Simulation summary

crystal  case  theory  remark  result
clean (110) surface of tungsten  reaction Ta(NMe2)5 → Ta(NMe2)4* + NMe2* (Ta(NMe2)5 = pentakis(dimethylamido)tantalum), 10 Pa gas pressure, 1.13 nm² cell  transition-state theory on r2SCAN+rVV10  this method missed its lab check on sticking probabilities; the adsorbed molecule has a nearly broken bond  Arrhenius activation energy referenced to the adsorbed state at 250 °C 0.12 eV; log10 of the prefactor of the reaction from the adsorbed state in s⁻¹ at 250 °C 12.4; lg(k/s⁻¹) for the reaction starting from the adsorbed state, 250 °C 11.2
a-HfO2 (6.7 OH/nm²)  reaction [C2H5S]* + Hf(NMe2)4 → NMe2* + [C2H5S]Hf(NMe2)3 (Hf(NMe2)4 = tetrakis(dimethylamido)hafnium) at a full inhibitor layer of ethanethiol (bound by EtSH + OH* → C2H5S* + H2O; 3.3 per nm²), 10 Pa gas pressure, 1.19 nm² cell  transition-state theory on r2SCAN+rVV10  not checked against measurements; from a constrained structure, not a true saddle; one patch of a glass that a learned potential made; the products lie above the transition state; with estimated vibrations  Arrhenius activation energy referenced to the adsorbed state at 250 °C 0.74 eV; log10 of the prefactor of the reaction from the adsorbed state in s⁻¹ at 250 °C 13.1; lg(k/s⁻¹) for the reaction starting from the adsorbed state, 250 °C 6.0; log10 of the probability of reaction per gas-surface collision at 250 °C -12.3
clean (110) surface of molybdenum  reaction Ru(tmm)(CO)3 → Ru(tmm)(CO)2* + CO* (Ru(tmm)(CO)3 = tricarbonyl(trimethylenemethane)ruthenium) at a full inhibitor layer of 3-hexyne (bound by hexyne → C6H9* + ½ H2; 3.3 per nm²), 10 Pa gas pressure, 1.54 nm² cell  transition-state theory on rev-vdW-DF2//r2SCAN+rVV10  not checked against measurements; from a constrained structure, not a true saddle; with estimated vibrations  Arrhenius activation energy referenced to the adsorbed state at 250 °C 1.82 eV; lg(k/s⁻¹) for the reaction starting from the adsorbed state, 250 °C -6.7; log10 of the back-reaction rate constant in s⁻¹ at 250 °C -5.6; log10 of the probability of reaction per gas-surface collision at 250 °C -21.3
clean (111) surface of copper  reaction Hf(OiPr)4 → Hf(OiPr)3* + OiPr* (Hf(OiPr)4 = tetraisopropoxohafnium) at a full inhibitor layer of acetylacetone (enol) (bound by Hacac → C5H7O2* + ½ H2; 2.7 per nm²), 10 Pa gas pressure, 1.48 nm² cell  transition-state theory on r2SCAN+rVV10  not checked against measurements; an unconfirmed saddle; the inhibitors move aside, over an unknown barrier; with estimated vibrations  Arrhenius activation energy referenced to the adsorbed state at 250 °C 0.59 eV; log10 of the prefactor of the reaction from the adsorbed state in s⁻¹ at 250 °C 13.1; lg(k/s⁻¹) for the reaction starting from the adsorbed state, 250 °C 7.5; log10 of the site-normalised forward rate (s⁻¹) at 250 °C, reverse step neglected 0.3